Formula & Space group & Functional & Result \\
\hline
CsSrAcBr$_6$ (cesium strontium actinium bromide) & P$\bar{3}$1c, #163 & r2SCAN+rVV10 & calculated minimum vertical band gap in the presence of SOC 5.13 eV \\
Bi$_2$La$_4$N$_2$Se & C2/m, #12 & r2SCAN+rVV10 & N quadrupolar coupling constant C$_Q$ (absolute value) 0.628 MHz; highest nuclear quadrupole resonance frequency of nitrogen 0.480 MHz; principal EFG component V$_{zz}$ at the Se site -2.59 ×10²¹ V/m²; η$_Q$(Se) 0.87 \\
Ba$_4$Ir$_3$O$_{10}$ (barium iridium oxide) & Cmce, #64 & r2SCAN meta-GGA & 5p-projected electron count per Ba site in the occupied bands 5.9; Ba 5p-band center vs. E$_F$ (occupied states) -12.29 eV; 5d-projected electron count per Ir site in the occupied bands 6.7; Ir 5d-band center vs. E$_F$ (occupied states) -4.02 eV; 2p-projected electron count per O site in the occupied bands 5.0; O 2p-band center vs. E$_F$ (occupied states) -3.98 eV \\
K$_3$Cr$_2$Cl$_9$ (potassium chromium chloride) & P6$_3$/m, #176 & r2SCAN+U+rVV10 & 3p-projected electron count per K site in the occupied bands 6.0; occupied K 3p band centre relative to the VBM -11.71 eV; 3d-projected electron count per Cr site in the occupied bands 4.5; occupied Cr 3d band centre relative to the VBM -2.00 eV; 3p-projected electron count per Cl site in the occupied bands 5.5; occupied Cl 3p band centre relative to the VBM -1.81 eV \\
Ca$_2$Cu$_2$Ga intermetallic & C2/c, #15 & r2SCAN meta-GGA & ε$_2$^inter(0.5 eV) 74; ε$_2$^inter(0.75 eV) 56; ε$_2$^inter(1 eV) 33; ε$_2$^inter(1.25 eV) 28; ε$_2$^inter(1.5 eV) 22; ε$_2$^inter(2 eV) 12 \\
TiFe$_3$Rh$_4$ intermetallic & P4/mmm, #123 & r2SCAN meta-GGA & L* value 83; a* value -2; CIELAB b* 0.00; C* value in CIELAB color space 2 \\
Rb3Ca2US6 & C2/m & r2SCAN+rVV10 shifted to the HSE06 gap & lowest photon energy with direct absorption coefficient α$_{dir}$ ≥ 1 μm⁻¹ 3.71 eV; calculated offset of the absorption onset above the band gap 0.80 eV; lowest photon energy with direct absorption coefficient α$_{dir}$ ≥ 10 μm⁻¹ 3.91 eV; α at 589 nm (direct transitions only) 0.00 per μm; limiting efficiency of a 0.5-micrometre-thick solar cell based on the direct absorption spectrum 1.0 % \\
CrRhAl$_2$ intermetallic & Fm$\bar{3}$m, #225 & r2SCAN meta-GGA & reflectivity at 450 nm 40 %; reflectivity at 550 nm 41 %; reflectivity at 633 nm 40 %; reflectivity at 650 nm 41 % \\